Calculated properties

CuNb<sub>4</sub>Te<sub>2</sub>Se<sub>6</sub> (1 0 0) surface (space group C2/m) by r²SCAN+D4 => E<sub>surf</sub> 0.13 J m-2
FeNbO<sub>4</sub> (4 0 -1) surface (space group C2/m) by DFT-r2SCAN => E<sub>surf</sub> 0.76 J m-2